DFT results

Within r2SCAN+rVV10, the added Y atom (originally bonded to 6 F) on YF3(010) with one added YF3 unit (1.66 nm² cell) is found to have a net Bader charge on the Y atom of 2.36 e and a length of the shortest bond between Y and a surface atom of 2.11 Å.